First-principles data

At the r2SCAN level, bromine at an interstitial site in titanium trialuminide in I4/mmm, No. 139 (most stable site, Br takes a site of Al and pushes that atom out, Br next to 6 Al and 3 Ti, host Al displaced off the lattice sites) (remark: rough, from a coarse k-mesh) shows a V_rel of 27.7 Å3.
At the r2SCAN level, an isolated 0.85 nm thick (11-20) slab of Al₃Ir in P6₃/mmc, No. 194 (4 atomic layers, 300 K, current along [0001]) (remark: not checked against measurements) shows a G_ball/W of 2.93 G₀/nm, a ballistic conductance per unit cross-sectional area of 0.265 ×10¹⁵ S/m², a ballistic conductance per unit area relative to bulk of 0.797 and a σ/σ_bulk in the constant relaxation time approximation with τ = τ_bulk of 0.599.
At the HSE06 level, gallium incorporated on the zinc sublattice neighboring an oxygen vacancy in zinc oxide (net spin 0 μB at charge +3 and 1 μB at charge +2, in a metastable form at charge +2) (remark: one charge is never the lowest (negative U); the pair isn't bound at some charges; such energies were too low in their lab check) shows a vertical photoionization energy for electron emission from charge state +2 of 1.97 eV and an Eem^vert (h⁺ capture, initial q = +2) of 0.58 eV.
According to r2SCAN-D4/SMD//B3LYP-D4, the OH⁻ + N(CH₃)₄⁺ cleavage of SiF₃-H at its Si-H bond in water (3 further explicit waters, etchant at 1 mol/L, its parts already together, associative path) (remark: this method missed its lab check; no saddle was found, so a constrained structure stands in for it) has a Gibbs free energy of the first transition state (Si-O bond formation) relative to the separated reactants at 25 °C of 23.5 kJ mol⁻¹.
At the r2SCAN level, Caᵢ diffusion in anatase titanium dioxide in I4₁/amd, No. 141 (path: the lowest for long-range travel, charge +2) (remark: a rival form or path lies close; not checked against measurements) shows a lowest principal component of the activation elastic dipole tensor, transition state minus the orientation average of the ground state (positive if the crystal expands) of -10.4 eV, a middle eigenvalue of ΔP = P_saddle − ⟨P_ground state⟩, with ⟨ ⟩ the average over orientations (positive for lattice expansion) of 4.4 eV and a highest principal value of the activation elastic dipole tensor (saddle point minus orientation-averaged ground state, positive for expansion) of 18.5 eV.
At the r2SCAN level, one impact of a neutral 25 eV Ar atom on bare (0001) face of Ru (incident along the normal, on a line that passes 1.49 Å from Ru at the top and 1.54 Å from Ru at the top, slab at 0 K, at the moment of the greatest force on the projectile) (remark: not checked against measurements; one trajectory, not a mean) shows a potential energy change ΔE_pot from the resting slab and far-off projectile of 16.02 eV.
According to DD-r2SCAN, lithium incorporated on the gallium sublattice neighboring lithium at an interstitial site in gallium nitride (in its lowest form at each charge) (remark: not checked against measurements) has a (0/1−) acceptor level above the valence band of 0.86 eV, a dε(0/-1)/dP, referenced to the VBM of -12 meV/GPa and a rate of change with pressure of EC − ET for the (0/-1) level of 49 meV/GPa.
At the RPBE//rev-vdW-DF2 level, Al(CH₃)₃_ads + PtF₆_ads → Al(CH₃)₃F_ads + PtF₅_ads over Pt(111) (remark: this method puts whole depositions too far uphill; a bond is so stretched that an adsorbate may be little more than its pieces) shows a ΔE_rxn (species adsorbed separately) of -1.44 eV.
At the r2SCAN+rVV10 level, wurtzite GaN with Ca on 8.33% of the cation sites and Nb on 4.17% of the cation sites (stress-free, one quasi-random Ga42Ca4Nb2N48 cell, single domain) (remark: this method missed its lab check) shows a piezoelectric coefficient d33 of 4.8 pm/V, a piezoelectric coefficient d31 of -2.2 pm/V, a piezoelectric coefficient d15 of -3.7 pm/V and a thin-film piezoelectric coefficient d33,f along c, substrate-clamped of 3.25 pm/V.
According to LAK on r2SCAN geometries, an O atom (bonded to 3 In and 1 Zn; 3.45 Å from the defect) at interstitial H (charge +1; as a hydroxyl; nearest metals In at 2.6 Å, Zn at 2.7 Å, In at 2.8 Å, In at 2.8 Å and Ga at 2.9 Å) in amorphous 5:1:6 indium-gallium-zinc oxide (remark: such values missed their lab check; a learned potential made the glass) has a ¹⁷O C_Q of 1.62 MHz.
At the ωB97M-V/C-PCM//B3LYP-D4 level, the aqueous cleavage of the Si-N bond of SiCl(OH)2-NHSiH3 (a cluster model of nitride with leftover Cl) by F⁻ with NH4⁺ (3 further explicit waters, etchant at 1 mol/L, its parts already together, associative path) (remark: this method missed its lab check) shows a ΔG(INT3, adduct) vs. separated reactants at 25 °C of 10.5 kJ mol⁻¹, a Gibbs free energy of the fourth transition state (Si-N bond cleavage) relative to the separated reactants at 25 °C of 20.6 kJ mol⁻¹ and a Gibbs free energy of the product complex relative to the separated reactants at 25 °C of -14.3 kJ mol⁻¹.
According to PBEsol ΔSCF on HSE06 geometries, an O atom (bonded to 3 Hf at 2.04 to 2.16 Å; 5.1 Å from the defect's centre; 5.8 Å into the amorphous HfO2 from the other interface) at an O vacancy (charge -2; spin moment 2 μB; 5.1 Å into the amorphous HfO2 from the interface) in a stack of bilayer of a-HfO₂ on top of a-Al₂O₃ (remark: atoms' shifts narrowly missed their lab check; one small model of the interface; the mean of any spin-split line; includes a wider rearrangement of the stack) has an O 1s binding energy shift with respect to the same atom without the defect of -0.31 eV.
At the RPBE level, B diffusion along the Σ5 (001) twist grain boundary in bcc W (remark: the same calculation in r2SCAN missed its lab check) shows a relative stability of substitutional B (energy above the lowest-energy B state there) of 1.79 eV and a relative energy of interstitial B, referenced to the most stable B state there of 0.00 eV.
At the HSE06 level, zirconium incorporated on the hafnium sublattice in polar orthorhombic hafnium oxide in Pca2₁, No. 29 (net spin 0 μB at charge 0 and 1 μB at charge -1) shows a ΔQ (0/-1) of 2.04 amu^½ Å and a peak atomic displacement for the 0/-1 charge-state pair of 0.19 Å.
At the r2SCAN level, substitutional Zn on an Al site near the amorphous Al₂O₃/amorphous In₃GaZn₂O₈ interface (0.3 Å into the amorphous In3GaZn2O8 from interface 1, at a site bonded to 5 O) (remark: one site in one model; a metastable level in HSE06; the glass itself may hold the carrier; the same calculation in HSE06 missed its lab check) shows a 0/-1 trap level above the valence band edge of amorphous In₃GaZn₂O₈ of 0.25 eV.
According to HSE06, barium incorporated on the antimony sublattice in rhombohedral antimony telluride has a r_min(Ba–Te), charge state q = -1 of 3.33 Å and an off-centre displacement of the Ba atom at charge -1 of 0.14 Å.